First-principles data

edge-site Si–H bond scission of Si(OH)–H by NH2O⁻ in aqueous solution, modelled with a ten-atom silicon cage capped by H as on a (100) face, microsolvated by 3 extra waters, 1 mol/L etchant, associative route; ωB97M-V/SMD//B3LYP-D4 (remark: this method missed its lab check; the change with temperature is unreliable); Gibbs energy barrier at 80 °C (largest rise from the reactants or any minimum reached first) 52.7 kJ/mol; log10 of the Eyring rate per bond in s⁻¹ (80 °C, 1 mol/L of etchant) 5.1